PBEsol ΔSCF on r²SCAN+rVV10 geometries predicts that a C atom (bonded to 3 H and C; one of 2 alike) of intact adsorbed acetone on amorphous Si$_{2}$N$_{2}$O terminated with 1.7 NH$_{2}$, 3.4 OH and 3.4 NH per nm² (θ = 0.85 nm⁻²) (remark: not checked against measurements; one small patch, and a learned potential made the glass; the surface is metastable, as it has a lower form) has a core-level C 1s binding-energy shift (relative to C bonded to 3 H and C in gaseous acetone) of -1.26 eV. BEEF-vdW on rev-vdW-DF2 geometries gives an ordered monolayer of the phosphonic acid C12H11O3P (R-PO(OH)2 → RPO3H* + H*, R = biphenyl-4-yl, H* on a surface anion) on pristine (10$\bar{1}$0) face of AlN (remark: not checked against measurements; a small difference, which magnifies errors; at one density or more, protons moved, so the layer isn't quite the equation's product) a reaction energy per added molecule (on going from 2.59 to 3.24 per nm², negative if favourable) of -7.6 eV. r²SCAN predicts that a Zn atom (bonded to 4 O; 2.98 Å from the defect) at an O vacancy with two H 4.3 Å away (charge 0; as two H on metals; the missing O was bonded to 4 In; the metals nearest to the vacant site are In at 2.2 Å, In at 2.7 Å, In at 2.7 Å, In at 2.9 Å and Zn at 3.0 Å) in non-crystalline In-Zn oxide of metal composition In:Zn = 1:2 (remark: such values missed their lab check; a learned potential made the glass; includes a lasting rearrangement of the glass) has a quadrupole coupling C_Q of ⁶⁷Zn of 18.5 MHz and a field-gradient asymmetry η of 0.19. rev-vdW-DF2 predicts that Ru(OH)* dissociation to Ru* + OH* over Al/Ru-terminated RuAl(110) (remark: this method puts whole depositions too far uphill) has a reaction energy (each species adsorbed separately) of 0.05 eV. r²SCAN ΔSCF on r²SCAN+rVV10 geometries predicts that a Cl atom (bonded to Al) of intact adsorbed AlCl3 on bare non-crystalline Al$_{2}$O$_{3}$ (θ = 0.90 nm⁻²) (remark: its lab check passed, but had no case like this; one small patch, and a learned potential made the glass; partly dissociated, with a bond stretched by over 18%; a bond of the surface opens) has a core-level Cl 2p3/2 binding energy (from the vacuum level of the adsorbate-free surface, calibrated to one measured line) of 204.93 eV. BEEF-vdW on rev-vdW-DF2 geometries predicts that an ordered monolayer of the thiol C7H8S (R-SH → RS* + ½ H2, R = benzyl) on pristine (110) facet of Ta (3.72 × 10¹⁴ molecules/cm², 2 per cell) (remark: this kind of calculation missed its lab check; such changes were mostly too negative; a ring has leant over, and binds through its carbons) has a change in work function on coating of -1.74 eV. r²SCAN gives a Ga atom (bonded to 4 O; 2.48 Å from the defect) at interstitial H (charge -1; as a hydroxyl; nearest metals Ga at 2.5 Å, In at 2.6 Å, Ga at 2.8 Å, In at 2.9 Å and Ga at 2.9 Å) in non-crystalline In-Ga oxide of metal composition In:Ga = 1:2 (remark: not checked against measurements; a learned potential made the glass; metals trap two of the electrons, and in HSE06 such forms are almost never as stable as charge +1; includes a lasting rearrangement of the glass; without the cell's charged background, about 0.2 eV higher per unit of positive charge; with the core hole its sign may differ) an initial-state Ga 1s binding-energy shift (relative to its element's mean in the defect-free film) of 0.00 eV and an initial-state Ga 1s binding-energy shift (relative to the same atom without the defect) of 0.10 eV. LDA predicts that a CuInP2S6-type monolayer of CuBiP2S6 in its polar form (taken dipole up, perpendicular applied field D/ε0, positive when pointing up, clamped-ion) (remark: not checked against measurements) has a calculated band gap at -2 V/nm of 2.018 eV, a calculated band gap at -1 V/nm of 2.016 eV, a calculated band gap at -0.4 V/nm of 2.014 eV, a calculated band gap at 0 V/nm of 2.013 eV, a calculated band gap at 0.4 V/nm of 2.011 eV and a calculated band gap at 1 V/nm of 2.009 eV. r²SCAN+rVV10//rev-vdW-DF2 predicts that *NH$_{2}$NH → *NH$_{2}$N + *H over Ir(100) (remark: the same calculation in rev-vdW-DF2 missed its lab check) has an activation barrier from the adsorbed reactant of 1.22 eV. LAK on r²SCAN geometries predicts that an O atom (bonded to 2 In and 2 Zn; 3.14 Å from the defect) at an O vacancy holding one H (charge +1; as H on metal; the missing O was bonded to 2 In and 2 Zn; nearest metals Zn at 1.9 Å, Zn at 2.2 Å, In at 2.4 Å, In at 2.4 Å and Zn at 3.1 Å) in non-crystalline In-Zn oxide of metal composition In:Zn = 1:3 (remark: such values missed their lab check; a learned potential made the glass) has a quadrupole coupling C_Q of ¹⁷O of 3.58 MHz. r²SCAN+rVV10//rev-vdW-DF2 gives the reaction Si2H6* + Cl* → SiH3SiH2* + HCl* on Si-terminated TaSi2(10-12) precovered with 9.2 Cl per nm² (1.53 nm² cell) (remark: the same calculation in rev-vdW-DF2 missed its lab check on clean surfaces' barriers; the layer has a lower arrangement that the search missed; the barrier may be too high, as the path starts above the reactants' lowest state; the surface itself rearranges; may include a further rebuilding of the surface; the layer is metastable; the clean surface was searched harder than the layer; it binds differently on the clean surface) an energy of the transition state less that on the clean surface, both relative to the gas of 3.25 eV. DD-r²SCAN predicts that a B-on-N antisite defect in c-boron nitride (net magnetization 1 μB (q = -1), 0 μB (q = -2)) (remark: such values missed their lab check) has an emission width at 0 K (electron capture at charge -1) of 0.77 eV and an emission width at 0 K (hole capture at charge -2) of 0.74 eV. HSE predicts that a pair made of a F atom occupying an O lattice site and a Ca atom occupying a Zr lattice site in monoclinic zirconium oxide (space group #14) (charge 0, spin 1/2, on the O site with 3 Zr at a mean 2.09 Å, about C1 symmetry, nucleus: Zr with 7 O at 2.05 to 2.30 Å, 4.03 Å from the atom with the most spin) (remark: this charge is never the stable one; the isotropic part is numerically unsure by about 3 MHz; the isotropic part lacks core polarization) has a principal ⁹¹Zr hyperfine value (smallest in size) of -5.43 MHz, a principal ⁹¹Zr hyperfine value (middle in size) of -5.53 MHz and a principal ⁹¹Zr hyperfine value (largest in size) of -17.0 MHz. GGA-PBEsol predicts that the band of the rock of CH3 bonded to Si (mixed with the antisymmetric Si-C stretch of CH3 bonded to Si; the lower in wavenumber of 2 such; 2 modes per cell) at the reacting site after the step O-H* + SiMe3(NMe2) → O-SiMe3* + HNMe2 on hydroxylated monoclinic HfO2(-111), with 2.3 terminal OH and 2.3 bridging OH per nm² (1.3 nm² cell) (remark: not checked against measurements; the product may have lower forms; rough, from few k-points) has an infrared intensity (per cell, summed over both in-plane directions) of 74 km/mol. HISS gives a pair made of an O interstitial and substitutional In in Si (elemental silicon) (net magnetization 0 μB (q = +1), 1 μB (q = 0)) (remark: such values missed their lab check) a vertical emission energy if radiative (electron capture at charge +1) of 0.83 eV and a vertical photoionization energy (hole release from charge +1) of 0.59 eV. r²SCAN on HSE06 geometries gives a pair made of a N atom occupying an O lattice site and a N atom occupying an O lattice site in zircon-type ZrSiO$_{4}$ (charge +1, spin 1/2, about C1 symmetry, nucleus: N with 1 N at 1.36 Å, 1 Si at 1.77 Å and 2 Zr at 2.25 to 2.43 Å, part of the defect, 1.36 Å from the atom with the most spin) (remark: a lower, rearranged state exists; in a test radical the isotropic part was over 25% off the all-electron value) an isotropic ¹⁴N hyperfine coupling a of 19.1 MHz and an axial ¹⁴N hyperfine coupling b (A∥ = a + 2b) of 12.6 MHz.